Crystal, Case, Theory, Remark, "Removal energy (at the easiest site found, with any ligands taken from the surface) [eV]"
"Ge(100)-(2×1), with one H on each dimer atom, after adsorbing 18.8 O per nm²", "removal of one surface atom as Ge(g), 1.28 nm² cell", rev-vdW-DF2//r²SCAN+rVV10, "not checked against measurements; a rebuilt layer, which a real surface needn't reach; an upper bound", 5.26
"initially bare Si(111), with adatoms and rest atoms (2×2), after adsorbing 3.9 F per nm²", "removal of one surface atom as SiF4(g), 1.53 nm² cell", RPBE//r²SCAN+rVV10, not checked against measurements; an upper bound, 3.15
"4H-SiC(0001), with one H on each top Si atom, after replacing 1.0 H per nm² by I", "removal of one surface atom as SiI(g), 0.98 nm² cell", r²SCAN+rVV10, not checked against measurements; an upper bound; on the hexagonally stacked one of this polytype's two terraces, 9.32